{"formula": "amorphous ZrF4", "case": "reaction Zr(C2H5)* + 3 F* → Zr vacancy + ZrF3(C2H5)(g) at a top Zr atom (originally bonded to 6 F), 1.39 nm² cell", "xc": "RPBE//r2SCAN+rVV10", "remark": "not checked against measurements; one site of one small amorphous model", "E_des(etch product) [eV]": 1.37}